According to HISS, Cs2SnCl6 in P-3m1 has a calculated direct band gap of 4.827 eV. In the lab, Cs2SnCl6 (vacancy-ordered double perovskite, Fm-3m) shows a band gap of 3.9 eV.
According to r2SCAN+rVV10, Ir(Co) (next to 5 Si and 3 V) in VCo2Si3 in R3m (1 in 8) has a substitution energy E_sub of -0.12 eV.
At the DFT (r2SCAN) level, the (11-20) surface of ordered YCuGe0.5Sn0.5 in P3m1 (6.5 Å film) shows an average nearest-neighbor distance ⟨d_NN⟩ of 2.677 angstrom, a slab thickness between the outermost nuclei of 4.953 angstrom and a shortest interatomic distance d_min of 2.500 angstrom.
At the hybrid DFT (HSE06) level, the (10-10) surface of BaRuV2O8 in P-3m1 (4.8 Å film) shows a largest local magnetic moment (spin contribution) of 0.644 Bohr magnetons.
At the DFT (PBEsol) level, the (100) surface of Sr2ZnPBi in Cmc21 (8.8 Å film) shows a surface energy σ of 0.66 J m-2.
At the DFT (PBEsol) level, neutral V(C) in Cs2LiCoC6N6 in Fm-3m (32-atom cell, from the pure elements) shows a defect formation energy of 2.78 eV.
At the r2SCAN+rVV10 level, Mo3VSe8 in Imm2 shows a density of states N(E) averaged over approximately E_F ± 0.4 eV of 0.337 states/eV per atom.
According to DFT (r2SCAN), ordered Hf3In0.75Ga0.25 in P4/mmm has a unit cell dimension a of 4.384 angstrom and a c-axis lattice parameter of 17.52 angstrom.
At the DFT (PBEsol) level, the (100) surface of BaCo2Ga5 in Immm (4.0 Å film) shows a work function Φ of 3.11 eV.
According to DFT (PBEsol), ordered Hf0.25Zr1.75N2O in Imm2 (remark: doubtful: it relaxed to a cell whose proportions differ from the given one's by over 8%) has a reciprocal of the direction-averaged inverse hole effective mass of 0.601 mₑ, a Voigt–Reuss–Hill shear modulus of 39.29 GPa, an aggregate Young's modulus Y (VRH) of 108.8 GPa, a highest Gamma-point phonon wavenumber of the calculated cell of 841.7 1/cm, an E_mix (ref. Hf2N2O and Zr2N2O, both I4/mmm) of 0.277 meV/atom and a Poisson's ratio from the Hill-averaged bulk and shear moduli of 0.385.
At the DFT (r2SCAN) level, the (010) surface of MnOF2 in P2_1/c (4.9 Å film) shows a largest local magnetic moment (spin contribution) of 3.946 Bohr magnetons.
According to DFT (PBEsol), a neutral Cu vacancy (3-fold site) in Cu8O7 in I-4m2 (30-atom cell, Cu-rich) (remark: doubtful: it relaxed to a cell whose proportions differ from the given one's by over 8%) has a defect formation energy of 0.90 eV.
At the hybrid DFT (HSE06) level, the (010) surface of NaNiO2 in Pmmn (9.0 Å film) shows a calculated bandgap of 1.03 eV.
At the DFT (r2SCAN) level, the (110) surface of RuPdAs in F-43m (8.1 Å film) shows a density of states N(E) averaged over approximately E_F ± 0.2 eV of 0.574 states/eV per atom.
According to HSE03, neutral Cu(i) in CrF5 in C2/c (36-atom cell) (remark: doubtful) has a calculated largest gap near E_F of 0.319 eV.
At the hybrid DFT (HSE06) level, neutral V(In) (next to 5 In and 6 Pd) in PdIn in C2/m (30-atom cell) shows a density of states N(E) averaged over approximately E_F ± 0.4 eV of 0.328 states/eV per atom.